rev-vdW-DF2 gives the conversion of adsorbed CHCHC(C)O and adsorbed oxygen into adsorbed CCHC(C)O and adsorbed OH on Mo(321) (remark: this method missed its lab check) an activation barrier from the separately adsorbed reactants of 1.26 eV.

r2SCAN+rVV10//rev-vdW-DF2 predicts that the reaction MoCp2* + H* → Mo(Cp)* + CpH* on Si-terminated Mo3Si(110) (remark: the same calculation in rev-vdW-DF2 missed its lab check; the saddle is only one stage's, and another may be higher; DFT didn't follow the whole path) has an activation barrier from the separately adsorbed reactants of 0.81 eV.

RPBE//rev-vdW-DF2 predicts that adsorbed AlH(CH₃)₂Cl + adsorbed Cu → adsorbed Al(CH₃)₂Cl + adsorbed CuH on Al-terminated θ-CuAl₂(001) (remark: an adsorbate has partly split; the surface itself rearranges) has an activation barrier from the separately adsorbed reactants of 0.47 eV.

optB88-vdW//rev-vdW-DF2 gives the reaction CH3C(C)CH2* + O* → CH3C(C)CH* + OH* on Ru(0001) (remark: the same calculation in rev-vdW-DF2 missed its lab check) an activation barrier from the separately adsorbed reactants of 1.53 eV.

rev-vdW-DF2 gives the Si₂H₆* + I* -> SiH₃SiH₂* + HI* step on the Si-terminated NbSi₂(10-12) slab (remark: this method missed its lab check; only an estimate, as no saddle converged) an activation barrier from the separately adsorbed reactants of 1.33 eV.

optB88-vdW//rev-vdW-DF2 gives the reaction Rh(Me-amd)(CO)2* + H* → Rh(CO)2* + HMe-amd* on Si-terminated MnP-type RhSi(011) (axes b < a < c) (HMe-amd: N,N'-dimethylacetamidine, Me-amd: N,N'-dimethylacetamidinate) (remark: the same calculation in rev-vdW-DF2 missed its lab check) an activation barrier from the separately adsorbed reactants of 0.62 eV.

RPBE//rev-vdW-DF2 gives the conversion of surface-bound WOF₄ and BH₂ into surface-bound WOF₃ and BH₂F on W(110) an activation barrier from the separately adsorbed reactants of 0.88 eV.

RPBE//rev-vdW-DF2 gives the reaction Rh(MeCp)* + H* → Rh* + MeCpH* on Rh(211) (MeCpH: 1-methylcyclopentadiene) (remark: the saddle is only one stage's, and another may be higher; the barrier may be too low, as DFT didn't follow the whole path; DFT didn't follow the whole path) an activation barrier from the separately adsorbed reactants of 1.66 eV.

RPBE//rev-vdW-DF2 predicts that the surface reaction Al(C₂H₅)₃* + TaF₅* ⟶ Al(C₂H₅)₃F* + TaF₄* on the Al-terminated Al₃Ta(110) slab (remark: only an estimate, as no saddle converged; further bonds break past the saddle) has an activation barrier from the separately adsorbed reactants of 0.16 eV.

optB88-vdW//rev-vdW-DF2 predicts that the reaction TiBr4* + Si* → TiBr3* + SiBr* on Si-terminated C49-TiSi2(021) (axes a < c < b) (remark: the same calculation in rev-vdW-DF2 missed its lab check; the path may rise further; only an estimate, as no saddle converged) has an activation barrier from the separately adsorbed reactants of 0.27 eV.

optB88-vdW//rev-vdW-DF2 predicts that the reaction Ru(EtCp)2* + H* → Ru(EtCp)* + EtCpH* on Ru/Si-terminated CsCl-type RuSi(110) (EtCpH: 1-ethylcyclopentadiene) (remark: the same calculation in rev-vdW-DF2 missed its lab check; the path may rise further; only an estimate, as no saddle converged) has an activation barrier from the separately adsorbed reactants of 0.41 eV.

optB88-vdW//rev-vdW-DF2 gives the reaction MoO(NH2)Cl4* + H* → MoO(NH2)Cl3* + HCl* on Mo/N-terminated β-Mo2N(001) (remark: the same calculation in rev-vdW-DF2 missed its lab check; a much lower path may exist; only an estimate, as no saddle converged) an activation barrier from the separately adsorbed reactants of 1.21 eV.

r2SCAN+rVV10//rev-vdW-DF2 predicts that the conversion of adsorbed CH₂CHCH₂ and adsorbed oxygen into adsorbed CH₂CHCH and adsorbed OH on Ir(211) (remark: the same calculation in rev-vdW-DF2 missed its lab check) has an activation barrier from the separately adsorbed reactants of 1.88 eV.

optB88-vdW//rev-vdW-DF2 predicts that the reaction CH3N(CH)CH2CN(CH3)CH3* + O* → CH3N(C)CH2CN(CH3)CH3* + OH* on Ni(111) (remark: the same calculation in rev-vdW-DF2 missed its lab check; a lower path, on which other bonds change too, may exist) has an activation barrier from the separately adsorbed reactants of 1.15 eV.

optB88-vdW//rev-vdW-DF2 gives TiBr₄(ad) + Al(N(CH₃)₂)2(ad) → TiBr₃(ad) + Al(N(CH₃)₂)2Br(ad) on Al₃Ti(110) (Al-terminated) (remark: the same calculation in rev-vdW-DF2 missed its lab check; the program warned about an electronic state) an activation barrier from the separately adsorbed reactants of 0.38 eV.

r2SCAN+rVV10//rev-vdW-DF2 gives the surface step Al(C₂H₅)* + H* → Al* + C₂H₆* on the Al/Rh-terminated RhAl(110) surface (remark: the same calculation in rev-vdW-DF2 missed its lab check) an activation barrier from the separately adsorbed reactants of 1.78 eV.